Within r2SCAN meta-GGA, the rubidium europium fluoride Rb2EuF6 in P-3m1 is found to have a field gradient Vzz (Rb) of -3.26 ×10²¹ V/m², a field gradient's asymmetry (Rb) of 0.01, a quadrupole coupling size (Rb) of 10.5 MHz, a highest NQR line (Rb) of 5.27 MHz, a field gradient Vzz (F) of 8.81 ×10²¹ V/m² and a field gradient's asymmetry (F) of 0.02.

Ru2GaSn in P4/mmm was studied in r2SCAN meta-GGA, where its field gradient Vzz (Ru) equals -0.75 ×10²¹ V/m², its field gradient's asymmetry (Ru) equals 0.57, its quadrupole coupling size (Ru) equals 8.33 MHz, its highest NQR line (Ru) equals 2.37 MHz, its field gradient Vzz (Ga) equals -0.83 ×10²¹ V/m² and its field gradient's asymmetry (Ga) equals 0.00.